Simulation summary

Q: What does VASP (PBEsol with hybrid band edges) give for sodium-doped SnSe with a dopant concentration of 10^16.3 cm⁻³, grown at 550 °C and anion share 1 (remark: in holes, at the solubility limit)?
A: The log10 of the doping limit per cubic centimeter is 20.16.

Task: estimate the DFT code (r²SCAN) result for germanium (dopant: gallium, concentration: 10^20.15 atoms/cm³, growth temperature: 900 °C) (remark: in holes, at the solubility limit).
Answer: log10 of the doping limit per cubic centimeter 20.94

Q: What does our DFT code (r²SCAN) give for 4H-SiC, doped with 10^17.9 cm⁻³ Al, grown at 1750 °C with anion share 0.8 (remark: in holes, at the solubility limit)?
A: The log10 of the doping limit per cubic centimeter is 19.78.

Q: What does VASP (PBEsol with hybrid band edges) give for sodium-doped SnS with a dopant concentration of 10^18.56 cm⁻³, grown at 300 °C and anion share 1 (remark: in holes, at the solubility limit)?
A: The log10 of the doping limit per cubic centimeter is 19.70.

Q: What does HSE (33% exact exchange) defect energies in mass action give for GaAs, doped with 10^18.3 cm⁻³ Be, grown at 600 °C with anion share 0.5 (remark: in holes, at the solubility limit)?
A: The log10 of the doping limit per cubic centimeter is 19.53.

Q: What does our DFT code (r²SCAN) give for GaAs, doped with 10^18.3 cm⁻³ Zn, grown at 550 °C with anion share 0.6 and 10^−1 bar of hydrogen, annealed at 475 °C (remark: in holes, at the solubility limit)?
A: The log10 of the doping limit per cubic centimeter is 20.34.

Q: What does VASP (PBEsol) give for tantalum-doped WSe2 with a dopant concentration of 10^20.6 cm⁻³, grown at 950 °C and anion share 0.6 (remark: in holes, at the solubility limit)?
A: The log10 of the doping limit per cubic centimeter is 21.13.